* C15H16N4O4 [C2221]: r2SCAN+rVV10 mean C Bader volume 9.9 Å³, mean H Bader volume 5.0 Å³, mean O Bader volume 17.3 Å³, mean N Bader volume 12.5 Å³